First-principles data

formula  system  theory  remark  result
surface reaction NH3(ads) + F(ads) → NH2(ads) + HF(ads) on Rh(111) bearing 11.9 preadsorbed F per nm²  cell cross-section 1.01 nm^2  r2SCAN+rVV10//rev-vdW-DF2  not checked against measurements; an adsorbed state may be short-lived; the layer rearranges into a higher form than its reference, and a lower one may exist; the slab's lower magnetic state isn't used  reaction energy with each species adsorbed separately -0.17 eV
bare monoclinic HfO2(-111)  reaction SiH3* → SiH2* + H* (further dissociation; following SiH3(NiPr2) → SiH3* + NiPr2*; the grafted Si is bonded to one O of the surface), 1.31 nm² cell  RPBE//r2SCAN+rVV10  not checked against measurements  ΔE 0.96 eV; reaction energy (to the product, at the best site found) -0.20 eV
otherwise bare Si(001)-2×1 with one C atom in the nearest like top site that isn't bonded to the site  reaction SiH2Cl* → SiH2* + Cl* (decomposition of an adsorbed fragment; the group's Cl moves to a surface Si atom that is three or more bonds from its site, and its Si atom bonds to a surface Si atom that is two bonds from its site) at the two atoms of one dimer (Si-SiH2Cl and Si-Cl), periodic surface cell, 2.36 nm²  r2SCAN+rVV10  not checked against measurements; the reference surface relaxed to a lower form  reaction energy for forming the product at the most favorable site found -0.68 eV
HfSiO4 in non-crystalline form  reaction Hf-O + HBr → Hf-Br + H-O of one molecule with one Hf-O bond, scissile bond 1.99 Å, one site picked for a low-lying TS, Hf reaction center bound to 5 O, departing O bound to 1 Si and 1 Hf at 109° from the scissile bond  r2SCAN+rVV10  this method missed its lab check on reaction energies; a learned potential made the glass; other bonds change too; the search is unsure in glasses with a metal; the attacked bond doesn't fully break  reaction energy ΔE referenced to the isolated molecule and the bare glass, negative if favorable -0.81 eV
reaction Hf(N(CH3)2)2(NH3)(Cp)* → Hf(N(CH3)2)2(NH2)(Cp)* + H* on Hf/N-terminated HfN(100)  -  optB88-vdW//rev-vdW-DF2  this method puts whole depositions too far uphill  reaction energy with each species adsorbed separately -1.72 eV
clean (111) surface of nickel  etch step HCl(g) → Cl (on 3 Ni) + H (on 3 Ni) (HCl breaking its H-Cl bond), 0.83 nm^2 surface supercell  r2SCAN+rVV10  not checked against measurements  reaction energy from the separated reactants to the product -2.16 eV
CH2C(O)CHC(CH2)O* → CH2C(O)CHC(CH)O* + H* on Ir(100)  -  rev-vdW-DF2  not checked against measurements  reaction energy with each species adsorbed separately -0.07 eV
borophosphosilicate glass with three B and two P to 14 Si (modelled as Si28B6P4O75)  reaction B-O + CH3OH → B-OCH3 + H-O of one molecule with one B-O bond, at one 1.36 Å bond picked as typical, with the attacked B bonded to 3 O, and the leaving O to 1 B and 1 Si at an angle of 124° to the bond  r2SCAN on r2SCAN+rVV10 geometries  the same calculation in r2SCAN+rVV10 missed its lab check on reaction energies; the glass is a bond-switching model  reaction energy ΔE referenced to the isolated molecule and the bare glass, negative if favorable 0.34 eV
decomposition of adsorbed HfBr2 to adsorbed HfBr and adsorbed Br on silicon-terminated HfSi(210) (indexed with b < c < a)  -  rev-vdW-DF2  this method puts whole depositions too far uphill  reaction energy with each species adsorbed separately 1.03 eV
the reaction H2* + Cl* → HCl* + H* on Si-terminated CoSi2(111) precovered with 9.9 Cl per nm²  1.12 nm² cell  RPBE//rev-vdW-DF2  not checked against measurements; the surface itself rearranges; the layer rearranges into a lower form than its reference; the layer has a lower arrangement that the search missed; may include a further rebuilding of the surface  reaction energy with each species adsorbed separately -0.51 eV
fluorine-terminated m-ZrO2(-111) with a F surface density of 18.0 nm⁻²  ligand transfer F* + AlCl(CH3)2 → CH3* + AlFCl(CH3), which hands CH3 to a top Zr atom (originally bonded to 5 F and 3 O; already with 2 CH3 in place of as many F), 1.33 nm^2 surface supercell  rev-vdW-DF2//r2SCAN+rVV10  not checked against measurements; a surface atom is also pulled from its site; the starting surface has a lower form; the surface is metastable, as it has a lower form  reaction energy ΔE = E(separated products) − E(separated reactants) 0.98 eV; reaction energy from the separated reactants to the adsorbed products, before desorption -0.89 eV; desorption energy (E_des) of the gas-phase product 1.87 eV
NH-terminated TiN(111) with NH at every N site of the next layer  reaction N-H* + BCl3 → N-BCl2* + HCl (first ligand exchange), periodic surface cell, 0.93 nm²  r2SCAN+rVV10  not checked against measurements  net reaction energy including product desorption, from separated reactants to separated products -0.81 eV; reaction energy from separated reactants to adsorbed products, before desorption -1.14 eV; E_des of the gaseous product 0.33 eV
the reaction MoH2* + H* → MoH* + H2* on Si-terminated Mo5Si3(110)  -  RPBE//rev-vdW-DF2  this method puts whole depositions too far uphill  reaction energy with each species adsorbed separately 0.78 eV
amorphous GeSe2  reaction Ge-Se + HBr → Ge-Br + H-Se of one molecule with one Ge-Se bond, at one 2.44 Å bond picked for a low product, with the attacked Ge bonded to 2 Se, and the leaving Se to 2 Ge at an angle of 94° to the bond  r2SCAN on r2SCAN+rVV10 geometries  the same calculation in r2SCAN+rVV10 missed its lab check on reaction energies; a learned potential made the glass  reaction energy ΔE referenced to the isolated molecule and the bare glass, negative if favorable 0.08 eV
Ta2O5 in non-crystalline form  reaction Ta-O + HCl → Ta-Cl + H-O of one molecule with one Ta-O bond, one representative site, d(Ta–O) = 1.93 Å, ∠Ta–O–Ta = 135°, attacked Ta bound to 5 O, leaving O to 2 Ta  r2SCAN+rVV10  this method missed its lab check on reaction energies; a learned potential made the glass; other bonds change too; the search is unsure in glasses with a metal; the molecule falls apart with no barrier; the attacked bond doesn't fully break  reaction energy ΔE referenced to the isolated molecule and the bare glass, negative if favorable 1.22 eV
Si(111) with a full layer of H, one on each top Si atom  etch step (*Si)2SiI2 + I(g) → (*Si)SiI3 + *Si• (I• breaking the Si-Si back bond; once the site has reacted with 1 HI), 1.15 nm^2 surface supercell  r2SCAN+rVV10  not checked against measurements; the path was followed in a higher electronic state; without the halogen atom's spin-orbit coupling  reaction energy from the separated reactants to the product -0.41 eV
AlH(CH3)2* dissociation to AlH(CH3)* and CH3* on Al–Co-terminated CoAl(110) with an adlayer of 14.3 Al atoms nm⁻²  cell cross-section 0.91 nm^2  RPBE//rev-vdW-DF2  this method puts whole depositions too far uphill; it may split as it lands  reaction energy with each species adsorbed separately -0.56 eV
the reaction Pt(CH3)3(Cp)* + O* → Pt(cyclo[CCHCHCHCH])(CH3)3* + OH* on Pt(111)  -  rev-vdW-DF2  this method puts whole depositions too far uphill; an adsorbate's ring lies on the surface, and has nearly left its metal; a pose with a barely broken bond is lower  reaction energy with each species adsorbed separately -1.59 eV
silicon-rich amorphous SiN:H containing 13 at.% hydrogen (modeled as Si52N56H16)  reaction Si-H + HBr → Si-Br + H2 of one molecule with one Si-H bond, lowest value found among bonds of this type  r2SCAN+rVV10  this method missed its lab check on reaction energies; the glass is a bond-switching model  net reaction energy (zero at infinitely separated molecule and glass, byproduct evolved as free gas, exothermic negative) -1.38 eV
Si2H6* → 2 SiH3* on Si-terminated tetragonal MoSi2(112) with 16.9 F/nm² preadsorbed  cell cross-section 1.24 nm^2  RPBE//rev-vdW-DF2  not checked against measurements; the surface itself rearranges; the layer rearranges into a higher form than its reference, and a lower one may exist; the layer has a lower arrangement that the search missed; may include a further rebuilding of the surface  reaction energy with each species adsorbed separately 1.97 eV
reaction AlH2(iPr-amd)* → AlH(iPr-amd)* + H* on Al/Cu-terminated η2-CuAl(001) (axes b < c < a)  iPr-amd: N,N'-diisopropylacetamidinate  rev-vdW-DF2  this method puts whole depositions too far uphill  reaction energy with each species adsorbed separately -0.08 eV
OH-covered bixbyite In2O3(111), bridging OH site density 3.4 per nm²  reaction O-InMe2* → O-In(CH2)* + CH4 (hydrogen transfer between ligands; following O-H* + InMe3 → O-InMe2* + CH4; the grafted In is bonded to one O and one OH of the surface), periodic surface cell, 1.78 nm²  RPBE//r2SCAN+rVV10  not checked against measurements; charge probably enters the slab's conduction band, so it's sensitive to the k-mesh and method  reaction energy ΔEr to the isolated products 1.11 eV; reaction energy, final state = products on the surface before desorption 1.25 eV; E_des of the gaseous product -0.13 eV
the reaction HCHO* → HCO* + H* on Ru(0001) precovered with 1.3 dmbd per nm²  1.59 nm² cell, dmbd: 2,3-dimethylbutadiene  r2SCAN+rVV10//rev-vdW-DF2  not checked against measurements; an adsorbed state may be short-lived  reaction energy with each species adsorbed separately -0.29 eV
otherwise clean AlN(10-10)  reaction Ga(CH3)2* → GaCH3* + CH3* (decomposition of an adsorbed fragment; the group's CH3 moves to a surface Al atom that is three or more bonds from its site, and its Ga atom bonds to a surface N atom that is two bonds from its site) at two bonded surface atoms (Al-H and N-Ga(CH3)2), 1.23 nm² cell  ωB97M-V//r2SCAN+rVV10  not checked against measurements  reaction energy ΔE -0.01 eV; reaction energy for forming the product at the most favorable site found -0.21 eV
*RuHF4 + *H → *RuF4 + *H2 on the mixed Al/Ru-terminated RuAl(110) surface  -  r2SCAN+rVV10//rev-vdW-DF2  this method puts whole depositions too far uphill; the energy of spin polarization is rev-vdW-DF2's; the slab's lower magnetic state isn't used  reaction energy with each species adsorbed separately -0.10 eV
(101) face of α-cristobalite (SiO2) bearing 4.9 single silanols (≡Si–OH) per square nanometre  reaction O-H* + ZrCp(NMe2)3 → O-Zr(NMe2)3* + CpH (first ligand exchange), slab area 1.63 nm² per cell  RPBE//r2SCAN+rVV10  not checked against measurements; other bonds change too  reaction energy after byproduct desorption, relative to the separated reactants -1.05 eV; reaction energy from isolated reactants to adsorbed products (before desorption) -0.02 eV
elementary step SiH4* → SiH3* + H* on tetragonal WSi2(112) (Si termination) with CH3 pre-adsorbed at 4.8 per nm²  cell cross-section 1.24 nm^2  optB88-vdW//rev-vdW-DF2  not checked against measurements  reaction energy with each species adsorbed separately -0.14 eV
CHCHCHCHCHCH* → CHCHCHCHCCH* + H* on W(110)  -  RPBE//rev-vdW-DF2  not checked against measurements  reaction energy with each species adsorbed separately -0.98 eV
cyclo[CH(CH3)CH2CH2CH2CH2](ads) → cyclo[C(CH3)CH2CH2CH2CH2](ads) + H(ads) on Al-terminated ZrAl3(110) (D0_23 structure)  -  r2SCAN+rVV10//rev-vdW-DF2  not checked against measurements  reaction energy with each species adsorbed separately 0.26 eV
the reaction AlH(CH3)Cl* → AlH(CH3)* + Cl* on Al/Cu-terminated θ-CuAl2(101)  -  optB88-vdW//rev-vdW-DF2  this method puts whole depositions too far uphill  reaction energy with each species adsorbed separately 0.08 eV
reaction Si3H8* → SiH3SiHSiH3* + H* on Ru/Si-terminated CsCl-type RuSi(110) precovered with 14.4 Si per nm²  cell cross-section 0.97 nm^2  optB88-vdW//rev-vdW-DF2  not checked against measurements; the surface itself rearranges  reaction energy with each species adsorbed separately -0.67 eV
La2O3 in non-crystalline form  reaction La-O + H2 → La-H + H-O of one molecule with one La-O bond, one 2.39 Å bond screened for low saddle-point and product energies, nearest neighbours 6 O for the attacked La and 3 La for the leaving O, whose remaining bonds lie 105° and 106° from this one  r2SCAN+rVV10  this method missed its lab check on reaction energies; a learned potential made the glass; other bonds change too; the search is unsure in glasses with a metal; the attacked bond doesn't fully break  reaction energy ΔE referenced to the isolated molecule and the bare glass, negative if favorable -0.83 eV